Simulation summary

- Mo3Al intermetallic [Pm-3n, cubic], Cr3Si-type crystal, [100] tensile test, cell otherwise free to relax: RPBE (remark: past the first instability in r2SCAN) σ_true (tension, ε = 20%) 35.6 GPa, σ_true (tension, ε = 22.5%) 36.2 GPa, σ_true (tension, ε = 25%) 36.6 GPa, σ_true (tension, ε = 27.5%) 36.6 GPa, σ_true (tension, ε = 30%) 36.4 GPa, σ_true (tension, ε = 32.5%) 35.9 GPa
- ruthenium metal [P63/mmc, hexagonal], ordered alloy with hafnium at a site fraction x = 1/16 on the ruthenium sublattice, neutral Ru15Hf supercell, space group P-6m2, uniaxial tension along [0001], all other stress components relaxed: RPBE σ_true (tension, ε = 15%) 30.3 GPa, σ_true (tension, ε = 17.5%) 29.3 GPa
- InP [F-43m], ordered alloy with Mn on 1 of 8 In sites, neutral In7MnP8 cell of symmetry F-43m, in tension along [111], other stresses relaxed: PBEsol σ_true (tension, ε = 15%) 12.2 GPa, σ_true (tension, ε = 17.5%) 13.0 GPa, σ_true (tension, ε = 19.1%) 13.2 GPa, σ_true (tension, ε = 20%) 13.2 GPa, σ_true (tension, ε = 21.2%) 12.9 GPa, σ_true (tension, ε = 22.5%) 12.4 GPa
- BN [P63/mmc], layered hexagonal structure, in tension along [2-1-10], other stresses relaxed: optB88-vdW (remark: past the first instability in r2SCAN+rVV10) σ_true (tension, ε = 25%) 104.1 GPa, σ_true (tension, ε = 27.5%) 106.3 GPa, σ_true (tension, ε = 30%) 107.3 GPa, σ_true (tension, ε = 32.5%) 107.3 GPa, σ_true (tension, ε = 35%) 107.5 GPa, σ_true (tension, ε = 37.5%) 106.9 GPa
- cobalt monoaluminide [Pm-3m, cubic], under uniaxial tension along [110], all other stress components relaxed: PBEsol (remark: past the first instability in r2SCAN) σ_true (tension, ε = 12.5%) 29.5 GPa, σ_true (tension, ε = 15%) 32.6 GPa, σ_true (tension, ε = 17.5%) 35.0 GPa, σ_true (tension, ε = 20%) 36.6 GPa, σ_true (tension, ε = 22.5%) 37.6 GPa, σ_true (tension, ε = 25%) 38.0 GPa
- rhenium [P63/mmc, hexagonal], under uniaxial tension along [2-1-10], all other stress components relaxed: r2SCAN (remark: in r2SCAN the structure is unstable, or nearly so, even before it's strained; the structure may change to another form before the highest stress) σ_true (tension, ε = 15.6%) 20.7 GPa, σ_true (tension, ε = 16.2%) 20.2 GPa, σ_true (tension, ε = 17.5%) 18.6 GPa
- wolfram [Im-3m, cubic], ordered alloy with aluminum at a site fraction x = 1/16 on the tungsten sublattice, W15Al (Pm-3m), neutral cell, [100] uniaxial tension with lateral and shear stresses relaxed: PBEsol σ_true (tension, ε = 13.7%) 25.7 GPa, σ_true (tension, ε = 15%) 25.6 GPa, σ_true (tension, ε = 17.5%) 23.8 GPa
- magnesium difluoride [P42/mnm, tetragonal], rutile-type structure, uniaxial tension along [001], other stresses relaxed: r2SCAN (remark: past the first instability in r2SCAN) σ_true (tension, ε = 20%) 21.8 GPa, σ_true (tension, ε = 22.5%) 22.8 GPa, σ_true (tension, ε = 25%) 23.6 GPa, σ_true (tension, ε = 27.5%) 24.0 GPa, σ_true (tension, ε = 30%) 24.3 GPa, σ_true (tension, ε = 32.5%) 24.4 GPa
- Ru2Al3 intermetallic [I4/mmm, tetragonal], Os2Al3-type crystal, [110] tensile test, cell otherwise free to relax: RPBE σ_true (tension, ε = 1%) 2.70 GPa, σ_true (tension, ε = 2.5%) 6.54 GPa, σ_true (tension, ε = 5%) 12.2 GPa, σ_true (tension, ε = 7.5%) 16.8 GPa
- ZrN [Fm-3m], in uniaxial strain normal to (110), lateral lattice held: PBEsol σ_true (tension, ε = 1.2%) 5.42 GPa, σ_true (tension, ε = 3%) 12.8 GPa, σ_true (tension, ε = 6%) 23.3 GPa, σ_true (tension, ε = 9%) 31.6 GPa, σ_true (tension, ε = 12%) 38.1 GPa, σ_true (tension, ε = 15%) 42.9 GPa
- aluminium antimonide [F-43m, cubic], under uniaxial tension along [110], all other stress components relaxed: r2SCAN σ_true (tension, ε = 15%) 9.00 GPa, σ_true (tension, ε = 17.5%) 9.82 GPa, σ_true (tension, ε = 20%) 10.5 GPa, σ_true (tension, ε = 22.5%) 10.8 GPa, σ_true (tension, ε = 25%) 10.8 GPa, σ_true (tension, ε = 27.5%) 10.7 GPa
- magnesium aluminum oxide [Fd-3m, cubic], spinel-type structure, tensile loading in the [111] direction, remaining stresses relaxed to zero: RPBE σ_true (tension, ε = 1%) 3.27 GPa, σ_true (tension, ε = 2.5%) 8.08 GPa, σ_true (tension, ε = 5%) 15.7 GPa, σ_true (tension, ε = 7.5%) 22.8 GPa, σ_true (tension, ε = 10%) 29.1 GPa, σ_true (tension, ε = 12.5%) 34.2 GPa
- Ni2Al3 intermetallic [P-3m1, trigonal], Ni2Al3-type (D5₁₃), [2-1-10] uniaxial-stress tension: RPBE σ_true (tension, ε = 1%) 1.98 GPa, σ_true (tension, ε = 2.5%) 4.82 GPa, σ_true (tension, ε = 5%) 9.14 GPa, σ_true (tension, ε = 7.5%) 12.9 GPa, σ_true (tension, ε = 10%) 16.1 GPa, σ_true (tension, ε = 12.5%) 18.5 GPa
- beryllium telluride [F-43m, cubic], under uniaxial tension along [100], all other stress components relaxed: RPBE σ_true (tension, ε = 1%) 0.74 GPa, σ_true (tension, ε = 2.5%) 1.89 GPa, σ_true (tension, ε = 5%) 3.82 GPa, σ_true (tension, ε = 7.5%) 5.76 GPa, σ_true (tension, ε = 10%) 7.67 GPa, σ_true (tension, ε = 12.5%) 9.52 GPa
- niobium trialuminide [I4/mmm, tetragonal], D022 structure, uniaxial tension along [100] at a constant hydrostatic pressure of 4 GPa, all other stress components relaxed, stress and strain measured from the hydrostatic state: PBEsol (remark: past the first instability in r2SCAN) σ_true (tension, ε = 15%) 23.6 GPa, σ_true (tension, ε = 15.6%) 22.9 GPa, σ_true (tension, ε = 16.2%) 21.7 GPa, σ_true (tension, ε = 17.5%) 2.86 GPa
- TiB2 [P6/mmm], AlB2-type structure, in tension along [0001], other stresses relaxed: PBEsol σ_true (tension, ε = 15%) 48.6 GPa, σ_true (tension, ε = 17.5%) 53.2 GPa, σ_true (tension, ε = 20%) 56.9 GPa, σ_true (tension, ε = 22.5%) 59.9 GPa, σ_true (tension, ε = 25%) 62.4 GPa